DFT results

compound  space group  method  result
lithium gallium telluride LiGaTe2  R3m  DFT-r2SCAN  volume 30 Å³ per atom
palladium cobalt nickel germanide Pd2CoNiGe2  P-6m2  PET-OMat-S (machine-learned potential)  bulk modulus 170 GPa
B2GaN7Sc4  Cm  PET-OMat-S (machine-learned potential)  volume 12 Å³ per atom
thorium bismuth nitride Th2BiN2  I4/mmm  PET-OMat-S (machine-learned potential)  lowest optical phonon at the zone centre (negative if imaginary) 54.36 cm⁻¹